When HfN (P63/mmc) (+3% biaxial strain in the (0001) plane) is calculated with PBE (remark: doubtful: the k-mesh, or the interpolation on it, may be too coarse), the density of states within about 0.2 eV of the Fermi level is 0.244 states/eV per atom and the mean Fermi velocity is 5.128 10⁵ m/s.

We ran r2SCANh on ordered Ba$_{0.5}$Sr$_{0.5}$Hf$_{0.5}$Ti$_{0.5}$O$_3$ (F$\bar{4}$3m) (-1.5% biaxial strain in the (001) plane) and found that its calculated smallest direct gap is 3.807 eV.

We ran PBEsol on Ni2NH (P-4m2) and found that its calculated band gap is 0.00 eV.

We ran PBEsol on Bi$_2$FeAlO$_6$ (R3) (+4.5% shear strain between [1-100] and [0001]) (remark: doubtful) and found that its hole mass (harmonic mean over directions) is 2.885 m_e.